Calculated properties

OH-terminated α-cristobalite SiO2(101) (4.9 single Si-OH per nm²) after uptake of 4.9 HCl per nm² (1.63 nm² surface cell) was studied in HSE06//r2SCAN+rVV10, where its valence band maximum of the slab relative to vacuum equals -8.53 eV and its LUMO energy of the slab with respect to the vacuum level equals -1.96 eV. Within optB88-vdW//rev-vdW-DF2, ring opening of adsorbed cyclo[CCHCHCHCH] to CHCHCHCHC* on Ni(111) (remark: the same calculation in rev-vdW-DF2 missed its lab check) is found to have a forward barrier E_a,fwd, referenced to the adsorbed reactant of 0.65 eV. Within ωB97X-D3(BJ), gaseous Cr(PF3)⁻ (sextet, anion of: (trifluorophosphine)chromium) is found to have a zero-point vibrational energy of 0.227 eV, a lowest harmonic vibrational frequency of 93 cm-1 and a maximum harmonic vibrational wavenumber of 798 cm-1. A C atom (in C3H8N; bonded to 3 H and N) of the adsorbed product of the step Hf(NEtMe)4 → Hf(NEtMe)3* + NEtMe* on TiN(100) (clean surface) (coverage 0.86 × 10¹⁴ cm⁻²) was studied in r2SCAN ΔSCF on r2SCAN+rVV10 geometries (remark: not checked against measurements; the product may have lower forms; the hole is probably overscreened in this small cell), where its core-level C 1s binding-energy shift (relative to C bonded to 3 H and N in gaseous Hf(NEtMe)4, after adding the adsorbate-free surface's work function) equals -1.77 eV and its final-state (screening) part of the C 1s shift (relative to C bonded to 3 H and N in gaseous Hf(NEtMe)4, after adding the adsorbate-free surface's work function) equals -1.81 eV.